Simulation summary

crystal & symmetry & case & functional & log10 of the free electron concentration in cm⁻³ at 300 K & log₁₀ ND (dissolved donors, cm⁻³) & distance of the Fermi level below the conduction band edge (Ec − EF) at 300 K [eV] \\
\hline
MgZn3O4 & P-43m & put: donor, on: cation, density: saturated, kelvin: 300, level: hse06-edges & py-sc-fermi, on r2SCAN's energies with HSE06's band edges & 17.9 & 18.7 & 0.03 \\
rock-salt MgS & Fm-3m & put: Y, on: cation, density: saturated, kelvin: 300, level: hse06-edges & py-sc-fermi, on r2SCAN's energies with HSE06's band edges & 14.6 & 18.6 & 0.28 \\